DFT results

Experimentally, HfC (rock salt, Fm-3m) at ambient pressure has a resistivity of 45 μΩ cm. According to r2SCAN, B1 HfC (P = 4 GPa) has a resistivity ρ at 300 K of 12.3 uOhm cm.
At the PBE level, Cs2GeCl6 in Fm-3m shows a calculated smallest valence-to-conduction band gap at the same k-point of 2.063 eV.